α-Ga₂O₃ (R-3c) with Ta/(Ta+Ga) = 6.25% (2.6×10²¹ cm⁻³), periodic array of neutral dopants, at the undoped r2SCAN lattice, no spin-orbit coupling | LAK on r2SCAN geometries (remark: not checked against measurements; one dopant per cell can't show mixed charge states; dopant states pin the Fermi level, so the carrier count is an estimate) | number of free electrons per dopant: 0.20